First-principles data

| Crystal | Symmetry | System | Functional | Remark | Result |
|---|---|---|---|---|---|
| the aqueous cleavage of the Si-Si bond of SiH2(SiH3)-SiH3 (a cluster model of silicon) by F⁻ | - | 6 further explicit waters, etchant at 1 mol/L, associative path | r²SCAN-D4/SMD//B3LYP-D4 | this method missed its lab check; no saddle was found, so a constrained structure stands in for it | Gibbs energy of the second transition state relative to the separated reactants (Si-Si breaks, 25 °C) 99.3 kJ/mol; Gibbs energy of the third transition state relative to the separated reactants (Si-O forms, 25 °C) 110.8 kJ/mol |
| CH₃CH(CH₂)CH₃/θ-CuAl₂(101) (Al/Cu-terminated) | - | 1.41 nm² of surface per periodic cell | RPBE//rev-vdW-DF2 | not checked against measurements; the surface itself rearranges | mean formation energy per adsorbate (5.0 per nm², against CH4(g) and H2(g)) 3.81 eV; mean formation energy per adsorbate (5.7 per nm², against CH4(g) and H2(g)) 4.35 eV |
| ZrSiO₄ (zirconium orthosilicate) | I4₁/amd | Al–vacancy defect pair (Al_Si–V_O), charge 0, spin 1/2, about Cs symmetry, nucleus: Al with 3 O at 1.71 to 1.72 Å, part of the defect and with the most spin | r²SCAN on HSE06 geometries | the isotropic part lacks core polarization | isotropic ²⁷Al hyperfine coupling a 305 MHz; axial ²⁷Al hyperfine coupling b (A∥ = a + 2b) 25.1 MHz |
| gaseous Sc(C13H28N3)3 (C13H28N3 has SMILES CC(C)N=C([N-]C(C)C)N(C(C)C)C(C)C) | - | from the crystal with space group P21/c, 4 formula units per primitive cell, hypothetical packing copied from the Ce analogue | rev-vdW-DF2 | - | dipole moment 0.93 D; mean Sc-N bond length 2.246 Å |
| MgZnO2 (Pmc21) with F on 6.25% of the O sites (2.6×10²¹ cm⁻³) | - | ordered alloy, periodic array of neutral dopants, site beside 2 Mg and 2 Zn, at the undoped r2SCAN lattice, site symmetry m, no spin-orbit coupling | LAK on r²SCAN geometries | the same calculation in HSE06 missed its lab check; another form is close in energy, and other methods may prefer it | Fermi level above the valence band edge 4.253 eV; rise of the absorption edge 1.425 eV; optical effective mass of the electrons 0.604 m_e; unscreened plasma energy 2.46 eV |
| non-crystalline In–Ga–Zn oxide with [In]:[Ga]:[Zn] = 1:4:1 | - | 13 O atoms (those within 4 Å of the defect) at an O vacancy (charge +2; the missing O was bonded to 2 Ga and 1 Zn; nearest metals Ga at 1.6 Å, Ga at 2.4 Å, Zn at 2.7 Å, Ga at 3.0 Å and Ga at 3.5 Å) | r2SCAN | not checked against measurements; a learned potential made the glass; includes a lasting rearrangement of the glass; without the cell's charged background, about 0.2 eV higher per unit of positive charge | mean initial-state O 1s binding-energy shift (relative to the same atoms without the defect) 0.41 eV |
| non-crystalline In–Ga–Zn oxide with [In]:[Ga]:[Zn] = 2:3:1 | - | O atom (of a hydroxyl; neighbours Ga at 2.10 Å (which has 6 O), In at 2.29 Å (6 O), Zn at 2.32 Å (5 O); H at 0.989 Å; 0.99 Å from the defect) at interstitial H (charge +1; as a hydroxyl; nearest metals Ga at 2.5 Å, Zn at 2.6 Å, Zn at 2.8 Å, In at 2.9 Å and In at 2.9 Å) | r²SCAN with a full core hole | such values missed their lab check; a learned potential made the glass | shift of the onset of the O K-edge absorption (relative to the same atom without the defect) 1.89 eV; shift of the centroid of the O K-edge absorption (relative to the same atom without the defect) 0.52 eV |
| single-layer SiTe with the SnS-type structure | - | uniform P reversal with clamped lattice, s the all-atom path length | r²SCAN+rVV10 | not checked against measurements | polar displacement of the metals along the armchair axis at s = 0.08 Å 0.31 Å; polar displacement of the metals along the armchair axis at s = 0.17 Å 0.25 Å; polar displacement of the metals along the armchair axis at s = 0.26 Å 0.18 Å; polar displacement of the metals along the armchair axis at s = 0.36 Å 0.10 Å; polar displacement of the metals along the armchair axis at s = 0.46 Å 0.00 Å |